Computed values

## Rb2AcUS4 (P2/m)
r2SCAN+rVV10 results
magnetisation: 0.14 T

## Ni2 Pd5 (C2/c)
DFT (r2SCAN) results
magnetisation: 0.42 T
spin polarisation at Fermi level: -64 %

## Ag1 Cd2 Cs3 F9 (P-3m1)
DFT (r2SCAN) results
magnetisation: 0.044 T
spin polarisation at Fermi level: -100 %

## Sr4NiRuO8 (Cmmm)
r2SCAN+U results
magnetisation: 0.25 T
spin polarisation at Fermi level: 100 %

## Cl6 Rb1 Re1 (C2/c)
r2SCAN+rVV10 results
magnetisation: 0.11 T
spin polarisation at Fermi level: 100 %

## KNi(CO3)2 (R-3)
r2SCAN+U results
magnetisation: 0.096 T
spin polarisation at Fermi level: 100 %

## C8H18N2NiO6 (P21)
r2SCAN+rVV10 results
magnetisation: 0.086 T

## Bi2 Co1 Mn1 O6 (C2/c)
r2SCAN+U results
magnetisation: 0.59 T

## Co2 Fe1 W1 (Fm-3m)
DFT (r2SCAN) results
magnetisation: 1.49 T
spin polarisation at Fermi level: -52 %

## Rb3 S6 Sc1 U2 (C2/m)
r2SCAN+rVV10 results
magnetisation: 0.22 T
spin polarisation at Fermi level: 100 %

## Ge1 Sn2 Y4 (C2/m)
DFT (r2SCAN) results
magnetisation: 0.10 T
spin polarisation at Fermi level: 10 %

## Mg2 Mn1 N4 Ta1 (P2/m)
DFT (r2SCAN) results
magnetisation: 0.55 T
spin polarisation at Fermi level: 45 %